Simulation summary

Sr<sub>2</sub>Sb<sub>2</sub>O<sub>7</sub> weberite, -2.4% biaxial strain parallel to (001), zero out-of-plane strain by PBEsol+D3(BJ) → calculated smallest direct gap 2.149 eV